DFT results

According to scalar-relativistic r2SCAN, a pair of neutral C and Ag atoms in vacuum (lowest state found, E_int/V_nn, with V_nn the nuclear repulsion energy) (remark: not checked against measurements) has a screening function Φ(R = 0.15 Å) of 0.343, a screening function Φ(R = 0.2 Å) of 0.269, a screening function Φ(R = 0.25 Å) of 0.212, a screening function Φ(R = 0.3 Å) of 0.166, a screening function Φ(R = 0.35 Å) of 0.132 and a screening function Φ(R = 0.4 Å) of 0.107.

According to CCSD(T)//ωB97X-D3(BJ), the gas-phase dissociative electron attachment e⁻ + ZnEt(SH) → Zn(SH)⁻ + C2H5 (remark: not checked against measurements) has a thermochemical threshold at 0 K of 1.23 eV.

According to a mean-field microkinetic model on rev-vdW-DF2 (worse than guessing on published processes), thermal ALD of Al3Ti on Al-terminated Al3Ti(110) from TiBr4, then Al(N(CH3)2)3, then H2 (doses: 10 Pa for 2 s then 100 Pa for 10 s then 100 Pa for 10 s, with 5 s purges) (remark: this model missed its lab check; saturation is unsure, as dense layers rebuild the surface; etching, with solid C favoured; that may be false, as this functional puts deposition too far uphill; the amount may depend on the film's assumed reach) has a net GPC (Al, 400 °C) of -11 atoms/nm² and a net GPC (Ti, 400 °C) of -3.7 atoms/nm².

At the ωB97M-V//ωB97X-D3(BJ) level, the electron-induced loss of a singly charged fluorine cation from gas-phase RuF6 leaving neutral RuF5 and 2 free electrons (remark: not checked against measurements) shows a thermochemical threshold at 0 K of 18.97 eV.

At the scalar-relativistic MP2 level, an isolated pair of neutral Ca and W atoms (lowest electronic state found, head-on collision, by centre-of-mass energy) (remark: not checked against measurements; lacks spin-orbit coupling, which matters here) shows a distance of closest approach at 10 eV of 1.576 Å, a distance of closest approach at 30 eV of 1.344 Å and a distance of closest approach at 100 eV of 1.071 Å.

At the ωB97M-V//ωB97X-D3(BJ) level, gaseous Ni(EtCp) (name: (ethylcyclopentadienyl)nickel) shows a vertical ionization energy of 6.65 eV.

According to r2SCAN on r2SCAN+rVV10 geometries, a surface O atom (bonded to 2 Al, and to Si of the adsorbate; 0.3 Å below the adsorbate-free surface's top heavy atom; one of 2 alike) beside reacted SiCl4 (split into Cl2Si (on O) and 2 × Cl (on Al)) on bare a-Al2O3 (0.90 nm⁻² coverage) (remark: one small patch, and a learned potential made the glass; other products may be lower) has a Bader charge on O in the ground state of -1.66 e and a final-state partial charge on O from Bader analysis, including the charge of the core hole of -0.97 e.

According to HSE06 on r2SCAN geometries, a Zn atom (bonded to 4 O; to 5 O without the defect; 2.10 Å from the defect) at an O vacancy holding two H (charge +2; as one H on metal and a hydroxyl; the missing O was bonded to 3 In and 1 Zn; nearest metals In at 2.0 Å, Zn at 2.1 Å, In at 2.3 Å, In at 2.7 Å and Ga at 3.1 Å) in a-InGaZnO (In:Ga:Zn = 4:2:3) (remark: such values missed their lab check; a learned potential made the glass) has a zinc-67 quadrupolar coupling C_Q of -29.9 MHz.